Calculated properties

| Formula | Symmetry | System | Theory | Remark | Result |
|---|---|---|---|---|---|
| B3 AlP | - | Na(Al) | DD-RSH-CAM | - | charge-state transition level (+/0) referenced to the VBM 0.43 eV |
| bare (11-20) face of 4H-SiC | - | C atom (bonded to 3 H and C; one of 2 alike) of intact adsorbed acetylacetone (enol), adsorption density 0.93 nm⁻² | r²SCAN ΔSCF on r²SCAN+rVV10 geometries | at best metastable, as a reacted form is lower | C 1s core-level binding energy (CLBE, from the surface's pre-adsorption vacuum level, aligned to one measured peak) 289.50 eV; C 1s chemical shift referenced to the substrate's own C 1s line 1.69 eV; initial-state component of the C 1s binding energy shift with respect to the substrate line 0.10 eV; ΔBE_final(C 1s) vs. substrate peak 1.59 eV |
| Hf(NEtMe)4 adsorbed on Si0.5Ge0.5(100), with OH on each dimer's Si and H on its Ge, on alternate sides of the row | - | coverage 0.41 per nm², intact | HSE06-D3//r²SCAN+rVV10 | not checked against measurements; one random arrangement of the alloy; at best metastable, as a reacted form is lower in r2SCAN+rVV10 | adsorption energy E_ads (negative = exothermic) -1.08 eV |
| O vacancy near the SiO2/GaN interface, polar faces of GaN | - | 1.1 Å into the amorphous SiO2 from interface 2, the N face, (000-1), of GaN against SiO2, total charge +1, reaction: Si-H-Si → Si-Si + H on a nearby anion | HSE06 + transition-state theory with a kT/h prefactor | one path at one site in one model; not checked against measurements | decadic logarithm of the forward rate constant in 1/s, corrected for zero-point energy, at 125 °C -10.2; decadic logarithm of the forward rate constant in 1/s, corrected for zero-point energy, at 400 °C -0.5; common logarithm of the zero-point-corrected back-reaction rate in s⁻¹ at 125 °C -13.2; common logarithm of the zero-point-corrected back-reaction rate in s⁻¹ at 400 °C -2.3 |
| AlF3 | - | F knock-on, α-AlF3 structure, struck atom bonded to 2 Al, 176-atom cell, T = 0 K, recoil about 3° off [11-20] and 39° off the nearest bond vector, passing 0.2 Å from the F atom 4.8 Å ahead, one 22.6 eV recoil run | HSE06 on r²SCAN geometries | not checked against measurements | trajectory's peak potential energy above that of the defect-free crystal 18.13 eV |
| the gas-phase protolysis ReF6 + (CH3)2NNH2 → Re(CH3N(CH3)NH)F5 + HF | - | - | transition-state theory with Eckart tunneling on ωB97M-V//ωB97X-D3(BJ) | this method missed its lab check on rates; overstated, as the saddle lies below the reactants; strong spin-orbit coupling is left out | common logarithm of the high-pressure limiting rate coefficient in cm³ molecule⁻¹ s⁻¹ at 100 °C -13.7; common logarithm of the high-pressure limiting rate coefficient in cm³ molecule⁻¹ s⁻¹ at 200 °C -14.2; common logarithm of the high-pressure limiting rate coefficient in cm³ molecule⁻¹ s⁻¹ at 300 °C -14.5; common logarithm of the high-pressure limiting rate coefficient in cm³ molecule⁻¹ s⁻¹ at 400 °C -14.7 |
| gaseous HfI3 | - | name: hafnium triiodide | binary-encounter-Bethe (BEB) theory on G0W0 levels//ωB97X-D3(BJ) | not checked against measurements | Maxwellian EII rate coefficient at kT_e = 2 eV 1.3e-15 m³/s; Maxwellian EII rate coefficient at kT_e = 3 eV 8.8e-15 m³/s; Maxwellian EII rate coefficient at kT_e = 5 eV 4.8e-14 m³/s; Maxwellian EII rate coefficient at kT_e = 10 eV 2e-13 m³/s |
| 2H-MoSe2 (P63/mmc) with Br on 1% of the Se sites (3.2×10²⁰ cm⁻³) | - | bulk layered crystal, periodic array of neutral dopants, at the undoped r2SCAN+rVV10 lattice, no spin-orbit coupling | r²SCAN on r²SCAN+rVV10 geometries | not checked against measurements | E_F − E_C (rigid-band approximation, undoped host at the same electron concentration) 0.083 eV; N(E_F) of the undoped host with rigid bands filled to the same electron concentration 6.1e+21 per eV per cm³ |
| the reaction SiH3N(CH3)2* → N(CH3)2* + SiH3* on Si-terminated tetragonal WSi2(112) precovered with 9.6 CO per nm² | - | 1.24 nm² cell | optB88-vdW//rev-vdW-DF2 | the same calculation in rev-vdW-DF2 missed its lab check on clean surfaces' barriers; the layer has a lower arrangement that the search missed; the surface itself rearranges; counts from the reactant's rearranged layer; the top may be too high, as its layer is in a higher form than the reactant's; the search may have missed a lower arrangement of the layer; may include a further rebuilding of the surface; the layer is metastable | transition-state energy referenced to the vapor-phase reactant 0.50 eV |
| complex of Se_S and an adjacent in-plane V_S in a free-standing 2H-phase MoS2 monolayer | - | - | rev-vdW-DF2 | - | favoured charge state q for E_F in the middle of the gap 0.00 e |
| molecular O2 interstitial defect in amorphous GaZnO (Ga/Zn = 1/1) | - | averaged over sites bordering voids | r²SCAN | a learned potential made the glass; not checked against measurements, and a related check on crystals missed | effective Hubbard correlation energy U of the defect 0.05 eV |
| non-crystalline In-Zn oxide of metal composition In:Zn = 1:2 | - | O atom (bonded to 2 In and 2 Zn; 3.09 Å from the defect) at an O vacancy holding one H (charge -1; as H on metal; the missing O was bonded to 2 In and 2 Zn; nearest metals In at 1.9 Å, Zn at 2.1 Å, Zn at 2.1 Å, In at 2.2 Å and Zn at 3.5 Å) | r²SCAN | not checked against measurements; a learned potential made the glass; it may ionize in a larger cell; metals trap two of the electrons, and in HSE06 such forms are almost never as stable as charge +1; without the cell's charged background, about 0.2 eV higher per unit of positive charge; with the core hole its sign may differ | O 1s binding energy shift in the initial-state approximation, relative to the O mean in the pristine film 0.04 eV; initial-state ΔBE(O 1s) vs. the same atom without the defect -0.08 eV |
| pyridine adsorbed on hydroxylated α-Al2O3(1-102), with 4.1 terminal OH and 4.1 bridging OH per nm² | - | molecularly adsorbed at 0.82 per nm² | r²SCAN+rVV10 | - | energy cost of deforming the surface to its adsorbed geometry 0.56 eV; adsorbate deformation energy 0.03 eV; E_int between the deformed adsorbate and surface -2.22 eV; ΔE_c,nl on adsorption (nonlocal dispersion term) -0.38 eV |
| gaseous SiCpCl2 | - | name: dichloro(cyclopentadienyl)silicon | binary-encounter-Bethe (BEB) theory on G0W0 levels//ωB97X-D3(BJ) | not checked against measurements | total electron impact ionisation cross-section at 70 eV 21.9 Å²; total electron impact ionisation cross-section at 100 eV 20.9 Å²; total electron impact ionisation cross-section at 200 eV 16.1 Å²; total electron impact ionisation cross-section at 500 eV 9.26 Å²; total electron impact ionisation cross-section at 1000 eV 5.56 Å² |
| W | Pm-3n | S trapped at a vacancy, the lowest of the inequivalent W sites, S next to 8 W, including the vacancy's formation, S taken from S2 gas | r²SCAN | not checked against measurements | dissolution energy neglecting zero-point vibrations 1.55 eV; ZPE-corrected solution energy 1.58 eV |
| α-cristobalite SiO2(101) slab bearing 4.9 single silanols (≡Si-OH) per square nanometer of surface | - | band of the antisymmetric C-H stretch of CH3 bonded to Si (6 modes per cell) at the reacting site after the step O-H* + SiMe3(NMe2) → O-SiMe3* + HNMe2, 1.6 nm² surface cell | rev-vdW-DF2 | such values missed their lab check in r2SCAN+rVV10; the product may have lower forms | intensity-weighted ⟨ν̃_harm⟩ 3014 1/cm |